First-principles data

Compound	Symmetry	Case	Functional	Remark	Result
GaSbO4	P2/c	-	r2SCAN	-	median optical transition energy E_med 9.983 eV
BeAu2F4	I-42m	in the BeAg2F4 lattice	HSE06	-	theoretical band gap 0.96 eV
NiCu6	C2/m	under uniaxial strain of +1.5% in the [010] direction	HSE06	-	theoretical band gap 0.00 eV
FeCo2Ni2	R3m	-1.5% biaxial strain in the (0001) plane	HSE06	doubtful	average in-plane normal stress (+ tensile, − compressive) -6.727 GPa